AsCaNa [F-43m] by MS0 → V/N 27.7 Å3/atom
Ta2VMo2 [R-3m] by BLYP → formation energy from the elements -0.10 eV atom⁻¹